Compound & Symmetry & Case & Theory & Electronic density of states near the Fermi level (within about 0.4 eV) [states/eV per atom] \\
\hline
Li$_2$SiZn & P$\bar{3}$m1 & - & optB86b-vdW & 0.081 \\
Ca$_2$In$_3$Rh & P6$_3$/mmc & neutral Rh vacancy (VRh), 36-atom cell & r2SCAN+SOC & 0.481 \\